CSe2 [P-3m1] | r2SCAN (remark: doubtful: it includes the strain energy of another functional's geometry) | total energy with respect to the P42/mnm structure: 823.2 meV/atom